NiPdF8 (C2), O on F's site by r²SCAN+rVV10, against HSE06's band edges => photon energy at the acceptor emission maximum 2.22 eV, classical capture barrier 9.43 eV